Simulation summary

D022 NbAl3, -2.4% biaxial (110) strain at constant perpendicular cell length by hybrid DFT (HSE06) (remark: without LO-TO splitting) => highest-frequency Γ mode without LO–TO splitting 409 1/cm